DFT results

Compound, System, Theory, Result
the reactant complex of the gas-phase oxygen transfer RuH2(PF3)3 + N2O → RuH2(O)(PF3)3 + N2, singlet, ωB97X-D3(BJ), relative entropy at 298 K and 1 bar (vs. separated reactants) -155.8 J/(mol K); r(Ru–N) for the extra bond linking the two reactants 2.14 Å; Mayer bond order (MBO) of the additional Ru–N bond linking the reactants 0.17; q_Hirshfeld (first reactant fragment) -0.09 e
initial complex of PtF6 with Ga(CH3)3 on the gas-phase ligand-exchange pathway to Pt(CH3)F5 + Ga(CH3)2F, triplet, ωB97X-D3(BJ), relative entropy at 298 K and 1 bar (vs. separated reactants) -133.3 J/(mol K); r(F–Ga) for the extra bond linking the two reactants 2.19 Å; Mayer bond order (MBO) of the additional F–Ga bond linking the reactants 0.24; q_Hirshfeld (first reactant fragment) -0.37 e; total spin population on the atoms of the first reactant 1.01
prereaction complex for gas-phase formation of WO(CH3O)3Cl and HCl from WO(CH3O)2Cl2 and CH3OH by protonolysis, singlet, ωB97X-D3(BJ), relative entropy at 298 K and 1 bar (vs. separated reactants) -152.6 J/(mol K); q_Hirshfeld (first reactant fragment) -0.15 e
product complex of the gas-phase ligand exchange Rh(acac)(cod) + SiH2I2 → Rh(cod)I + SiH2IOC(CH3)(CHC(CH3)(O)), "singlet; acac: acetylacetonate, cod: 1,5-cyclooctadiene", ωB97X-D3(BJ), relative entropy at 298 K and 1 bar (vs. separated reactants) -186.3 J/(mol K); r(Rh–I) for the extra bond linking the two reactants 2.68 Å; Mayer bond order (MBO) of the additional Rh–I bond linking the reactants 0.54; q_Hirshfeld (first reactant fragment) 0.24 e
entrance-channel complex for gas-phase formation of WO(SiF3)F3 from WOF4 and SiF2 by insertion, singlet, ωB97X-D3(BJ), relative entropy at 298 K and 1 bar (vs. separated reactants) -152.8 J/(mol K); r(W–F) for the extra bond linking the two reactants 2.31 Å; Mayer bond order (MBO) of the additional W–F bond linking the reactants 0.21; q_Hirshfeld (first reactant fragment) 0.01 e
reactant complex of the gas-phase abstraction Ti(N(CH3)2)2Cl2 + H → Ti(CH3NCH2)(N(CH3)2)Cl2 + H2, doublet, ωB97X-D3(BJ), relative entropy at 298 K and 1 bar (vs. separated reactants) -64.3 J/(mol K); q_Hirshfeld (first reactant fragment) -0.01 e; total spin population on the atoms of the first reactant 0.03
reactant complex of the gas-phase oxidative addition Ru(cod)(CO)2 + SiH2Cl2 → RuH(SiHCl2)(cod)(CO)2, "singlet; cod: 1,5-cyclooctadiene", ωB97X-D3(BJ), relative entropy at 298 K and 1 bar (vs. separated reactants) -179.2 J/(mol K); r(Ru–Cl) for the extra bond linking the two reactants 2.61 Å; Mayer bond order (MBO) of the additional Ru–Cl bond linking the reactants 0.30; q_Hirshfeld (first reactant fragment) -0.12 e
product complex of the gas-phase ligand exchange Rh(CH2CHCH2)3 + Al(N(CH3)2)3 → Rh(CH2CHCH2)2(N(CH3)2) + Al(CH2CHCH2)(N(CH3)2)2, singlet, ωB97X-D3(BJ), relative entropy at 298 K and 1 bar (vs. separated reactants) -220.3 J/(mol K); r(Rh–N) for the extra bond linking the two reactants 2.21 Å; Mayer bond order (MBO) of the additional Rh–N bond linking the reactants 0.34; q_Hirshfeld (first reactant fragment) 0.03 e